First-principles data

A neutral Y vacancy defect (Vac_Y) in MgY2ScC (space group No. 123) (30-atom host supercell) was studied in DFT (r2SCAN), where its mean outward displacement of first-shell atoms from the defect site equals 0.164 angstrom and its largest displacement of a host atom equals 0.173 angstrom.